Simulation summary

We ran r²SCAN+rVV10 on MgInSb (Pnma) and found that its energy above hull (E_hull) is 65 meV/atom, its crystal binding energy relative to isolated atoms is 2.67 eV/atom, its density is 5.20 g/cm³ and its formation energy E_f calculated with spin–orbit coupling (SOC) is -0.252 eV/atom.
We ran r2SCAN meta-GGA on Ir2Mg2PdY3Zn (Amm2) and found that its Bader volume averaged over Y sites is 15.6 Å^3, its Bader volume averaged over Mg sites is 7.1 Å^3, its Bader volume averaged over Ir sites is 34.7 Å^3, its Bader volume averaged over Pd sites is 33.5 Å^3 and its Bader volume averaged over Zn sites is 17.4 Å^3.
When Bi2Ti6V (P-62m) is calculated with r2SCAN meta-GGA, the Bader volume averaged over Ti sites is 13.9 Å^3, the Bader volume averaged over V sites is 22.6 Å^3 and the Bader volume averaged over Bi sites is 31.9 Å^3.
We ran r2SCAN meta-GGA on IrRhTi6 (Cmmm) and found that its interband imaginary permittivity ε″ at 0.5 eV is 57, its interband imaginary permittivity ε″ at 0.75 eV is 60, its interband imaginary permittivity ε″ at 1 eV is 59, its interband imaginary permittivity ε″ at 1.25 eV is 38, its interband imaginary permittivity ε″ at 1.5 eV is 34 and its interband imaginary permittivity ε″ at 2 eV is 26.